First-principles data

When the initial uptake of (cyclopentadienyl)tris(dimethylamido)hafnium after the inhibitor acetic acid (100 Pa; a full layer wherever it stays) on bare Cu(111) vs. a-SiO2 (4.1 OH/nm²) (precursor pressure at the surface 10 Pa) is calculated with transition-state theory on rev-vdW-DF2//r2SCAN+rVV10 (no better than guessing on published processes) (remark: this method missed its lab check on sticking probabilities; first steps on ideal surfaces, not a film's selectivity; one patch of a glass that a learned potential made; the slab has a lower form; this approach missed its lab check on selectivity; uptake on Cu(111) is rough; uptake on SiO2 may be too low), the log10 of the uptake rate on Cu(111) over that on SiO2 (150 °C) is -16.8.
We ran ωB97M-V/SMD//B3LYP-D4 on the aqueous cleavage of the Si-Si bond of Si(OSiH3)(SiH3)(OH)-SiH3 (a cluster model of silicon with oxygen) by OH⁻ (3 further explicit waters, etchant at 1 mol/L, associative path) (remark: this method missed its lab check; the change with temperature is unreliable) and found that its Gibbs energy barrier at 80 °C (largest rise from the reactants or any minimum reached first) is 52.2 kJ/mol and its log10 of the Eyring rate per bond in s⁻¹ (80 °C, 1 mol/L of etchant) is 5.1.
When the hcp Ru(0001) / C2/m CuAl(010) junction (bottom layer named first, 11:1 surface-cell coincidence, residual strain ≤ 2.7%, close-packed rows at 5° to those of the preceding crystal) is calculated with RPBE (remark: the same calculation in r2SCAN missed its lab check; an idealized interface; a lower structure may exist), the work of adhesion (between the lower Ru and the upper CuAl) is 3.44 J/m².
When a 3-layer stack of GaSe in AbbA BaaB AbbA stacking (stacking written from the bottom layer up, anion sites capitalized) is calculated with rev-vdW-DF2 with spin-orbit coupling (remark: not checked against measurements), the valence band maximum relative to the vacuum above (at 0.11 of the way from Γ to K) is -5.506 eV, the share of the valence band maximum on layer 1 from the bottom is 26 %, the share of the valence band maximum on layer 2 from the bottom is 48 %, the share of the valence band maximum on layer 3 from the bottom is 26 %, the conduction band minimum relative to the vacuum above (at Γ) is -4.359 eV and the share of the conduction band minimum on layer 1 from the bottom is 31 %.
We ran PBE0-D3(BJ)//ωB97X-D3(BJ) on the gas-phase dissociative electron attachment e⁻ + InH2(hmds) → InH2 + hmds⁻ (hmds: bis(trimethylsilyl)amido) (remark: not checked against measurements) and found that its thermochemical threshold energy at 0 K is 0.92 eV.
We ran ωB97M-V//ωB97X-D3(BJ) on the reaction InH3(g) + e⁻ → InH2⁺(g) + H⁻(g) + e⁻ (remark: not checked against measurements) and found that its thermochemical threshold energy at 0 K is 8.96 eV.
When NH3/γ-TiAl(110) (Al-terminated) (lateral cell area: 1.37 nm²) is calculated with harmonic free energies on optB88-vdW//rev-vdW-DF2 (remark: not checked against measurements; rough, and ignores reactions), the equilibrium coverage (200 °C, under 10 Pa of NH3) is 0.0 per nm², the equilibrium coverage (300 °C, under 10 Pa of NH3) is 0.0 per nm² and the equilibrium coverage (400 °C, under 10 Pa of NH3) is 0.0 per nm².
When reacted InCl3 (split into ClIn (on Ru) and 2 × Cl (on Ru)) on pristine Ru(0001) (surface coverage 0.99 nm⁻²) is calculated with r2SCAN on r2SCAN+rVV10 geometries (remark: other products may be lower), the work function with the adsorbate is 5.47 eV.
We ran HSE06 on monoclinic ZrO2, space group P21/c, doped with chromium (18.8% of cation sites) and containing 4.69% compensating oxygen vacancies (fully relaxed Zr26Cr6O61 supercell, one special quasi-random structure) (remark: not checked against measurements) and found that its theoretical band gap (counting any defect levels) is 3.1 eV.
We ran DD-r2SCAN on a Fe-for-Al substitution (Fe_Al) in α-Al2O3 (total spin moment of 3 μB in the +2 charge state and 2 μB in the +1 charge state) (remark: such values missed their lab check) and found that its emission width at 0 K (electron capture at charge +2) is 0.67 eV.
When Co on Al's site in L12 Al3Sc (Pm-3m) is calculated with PBEsol (remark: not checked against measurements), the relaxation volume is -6.7 Å³, the local moment on the solute is 0.0 μB, the change in the total moment from the defect is 0.0 μB, the slope of the formation energy with tensile biaxial strain in the (001) plane (minimum over orientations) is 41 meV/%, the slope of the formation energy with tensile biaxial strain in the (001) plane (maximum over orientations) is 69 meV/% and the slope of the formation energy with tensile strain under uniaxial stress along [100] (minimum over orientations) is 17 meV/%.
We ran transition-state theory on r2SCAN+rVV10 on dimethylbis(methylcyclopentadienyl)hafnium adsorbed on a-SiO2 slab with 4.1 surface OH per nm² (in-plane cell area 1.45 nm², pressure of the gas 10 Pa) (remark: not checked against measurements; one patch of a glass that a learned potential made; the slab has a lower form) and found that its log10 of the equilibrium fractional coverage by the intact molecule, ignoring reactions (250 °C) is -4.3.